DFT results

Calculations on rhombohedral GeSnO$_3$ in R$\bar{3}$c, rhombohedral with DFT-PBEsol yield a lowest optical phonon at the zone centre (negative if imaginary) of -129.3 cm⁻¹, a mean electronic relative permittivity of 6.821, a long-wavelength refractive index (mean over directions) of 2.612 and a birefringence (extraordinary less ordinary index) of -0.090.